DFT results

formula  space group  functional  calculated electronic band gap [eV]
ScAgS₂  P4̄2₁m  r2SCAN+rVV10  0.94